Computed values

an optimally tuned hybrid with spin-orbit coupling run on AlCu₂InSSe₃ (space group P1, no. 1) finished: computed VBM–CBM gap = 1.7 eV
full matrix elements in PBEsol, on HSE06's bands run on Cd4BeTe5 (space group I-4) finished: μh from full matrix elements = 97 cm2/V·s
Boltzmann equation in the hybrid HSE06 run on AlB₂BiO₆ (space group C2, no. 5) finished: relative coherence contribution to the lattice thermal conductivity at 300 K (BTE, HSE06) = 10.36 %, max/min LTC anisotropy at 300 K (DFT-HSE06 + BTE) = 3.32, HSE06 Boltzmann-transport lattice thermal conductivity κl along the poorest-conducting direction at 300 K = 1.18 W/(m K), mean phonon Γ/ω (HSE06, 300 K) = 4.4 %, average κL at 300 K (HSE06, BTE) = 2.17 W/(m K)
r²SCAN+rVV10 run on Cd₂O₇P₂(011) surface (space group P-1, no. 2) finished: valence band maximum below the vacuum level = 7.6 eV
DD-r²SCANH with spin-orbit coupling run on hafnium sulfide HfS₃ (space group P2₁/m, no. 11) finished: difference between the lowest direct and fundamental band gaps (E_dir − Eg) in DD-r2SCANH = 0.05 eV
r²SCAN, on the structure from HSEsol, of the electrons alone, at long wavelengths run on gallium aluminum antimonide GaAl₃Sb₄ (space group P-43m, no. 215) finished: n_r2SCAN = 3.327, birefringence Δn (r2SCAN) = 0.000
r²SCAN run on ClSbSr₂(10-17) surface (space group R-3m, no. 166) finished: E_surf = 0.3 J m-2
r²SCAN0 run on LuNa₃O₈P₂ (space group Pnnm, no. 58) finished: cell volume per atom = 12 Å^3/atom
r²SCAN run on sodium magnesium oxide Na₂Mg₂O₃ (space group P2₁/c, no. 14), temperature: 300 finished: c-axis κ_lat at 300 K from first-principles Boltzmann transport (r²SCAN) = 2.27 W/(m K)
r²SCAN run on Nb₂Mn₃Ir intermetallic (space group P6₃/mmc, no. 194) finished: largest site-resolved magnetic moment = 3.05 Bohr magnetons, μ0M = 0.00 T, absolute value of the spin polarization at EF = 0.00 %, min(E_non-FM) − EFM = -185 meV per magnetic atom
r²SCAN run on scandium titanium nitride ScTi₂N₂ (space group Immm, no. 71) finished: spectral width of the hyperbolic region = 0.00 eV, CIELAB chroma = 3, L* value = 72, a* (CIE 1976 L*a*b*) = 1, CIELAB b* = -3, plasma energy (minimum over polarisation directions) = 3.80 eV
r²SCAN run on HgTl₂In intermetallic (space group Cmmm, no. 65) finished: cell volume per atom = 28 Å^3/atom
G₀W₀@r²SCAN run on AuAl intermetallic (space group P2₁/m, no. 11), start: r²SCAN finished: hot-electron lifetime at 2 eV (G0W0) = 20.5 fs, single-shot GW inelastic MFP of excited electrons at 2 eV = 20.1 nm, G0W0 hole lifetime at 2 eV = 13.6 fs, hole IMFP at 2 eV (G0W0) = 13.6 nm, single-shot GW inelastic MFP of excited electrons at 5 eV = 3.7 nm
phonons at Γ and the response to a field (r²SCAN) run on copper gallium aluminum sulfide Cu₂GaAlS₄ (space group I-4, no. 82) finished: low-frequency dielectric constant used as input to AMSET = 8.8, effective polar optical phonon energy ħω_po = 46 meV
r²SCAN with independent particles and HSE06's gap run on Cd₂GeTe₄ (space group I-4, no. 82) finished: difference in optical absorption threshold between polarizations = 0.20 eV, independent-particle electronic dielectric constant = 9.71, theoretical maximum solar cell efficiency for a film 500 nm thick = 29.6 %, optical absorption coefficient α at 589 nm = 9.84 per μm
HSE run on zinc-blende CdTe (space group F-43m, no. 216) finished: computed Eg (direct) = 1.57 eV; vs measured: band gap = 1.4 eV (zincblende)